Calculations on the gas-phase dissociative electron attachment e⁻ + Ir(CO)(CNMe) → Ir(CO) + CNMe⁻ (as loosely held pieces) (CNMe: methyl isocyanide) with ωB97M-V//ωB97X-D3(BJ) (remark: not checked against measurements) yield a thermochemical threshold energy at 0 K of 2.50 eV.

With ωB97M-V//ωB97X-D3(BJ), we obtain for the gas-phase dissociative electron attachment e⁻ + GeH2(NMe2) → GeH2⁻ + NMe2 (remark: not checked against measurements) a thermochemical threshold energy at 0 K of 1.00 eV.

Calculations on the reaction SiH$_{2}$ClI(g) + e⁻ → SiH$_{2}$I⁺(g) + Cl(g) + 2e⁻ with ωB97M-V//ωB97X-D3(BJ) (remark: not checked against measurements) yield a thermochemical threshold energy at 0 K of 12.21 eV.

Calculations on gas-phase PH$_{3}$⁺ formation via e⁻ + GaH$_{3}$(PH$_{3}$) → GaH$_{3}$ + PH$_{3}$⁺ + 2e⁻ with PBE0-D3(BJ)//ωB97X-D3(BJ) (remark: not checked against measurements) yield a thermochemical threshold energy at 0 K of 10.27 eV.